First-principles data

Within r²SCAN, Cu2TaAl (space group C2/m) is found to have a mean atomic volume of 14 Å³ per atom.
trigonal MgSn₅N₄ (magnesium tin nitride) (space group P3̄m1) was studied in r2SCAN+rVV10, where its mean atomic volume equals 16 Å³ per atom.
Within r²SCAN, hexagonal Hf-Mn-Be compound HfMn₂Be₃ (space group P6/mmm) is found to have a mean atomic volume of 12 Å³ per atom.
TaPt2B (space group P63/mmc) was studied in r²SCAN, where its mean atomic volume equals 14 Å³ per atom.
Within r2SCAN+rVV10, monoclinic IrSbTe₄ (space group Pc) is found to have a mean atomic volume of 27 Å³ per atom.
PtGa2SiS6 (space group P-1) was studied in r2SCAN+rVV10, where its mean atomic volume equals 21 Å³ per atom.
monoclinic BaSrBiF₇ (barium strontium bismuth fluoride) (space group C2/m) (spin-unpolarized) was studied in r²SCAN, where its mean atomic volume equals 16 Å³ per atom.
orthorhombic Ta-Pt-Cu compound TaPtCu (space group Pnma) was studied in r²SCAN, where its mean atomic volume equals 15 Å³ per atom.
Within r2SCAN+rVV10, monoclinic Cr₂RuS₅ (chromium ruthenium sulfide) (space group C2/c) is found to have a mean atomic volume of 16 Å³ per atom.
Co2NbN2 (space group C2/m) was studied in r2SCAN+rVV10, where its mean atomic volume equals 10 Å³ per atom.
Within r2SCAN+rVV10, tetragonal CdAg₂GeTe₄ (space group I4̄) is found to have a mean atomic volume of 32 Å³ per atom.
tetragonal MgB₅₀C₂ (space group P4̄) was studied in r²SCAN, where its mean atomic volume equals 7 Å³ per atom.
Within r2SCAN+rVV10, LaHfO2(AsO4) (space group C2/c) is found to have a mean atomic volume of 13 Å³ per atom.
tetragonal Mg-V-Pd compound MgV₂Pd₂ (space group I4/mmm) was studied in GGA-PBEsol, where its mean atomic volume equals 15 Å³ per atom.
monoclinic Y₂CaPo₄ (space group P2/m) was studied in r2SCAN+rVV10, where its mean atomic volume equals 36 Å³ per atom.
monoclinic Mo₃O₈ (molybdenum oxide) (space group C2/m) was studied in r2SCAN+U, where its mean atomic volume equals 16 Å³ per atom.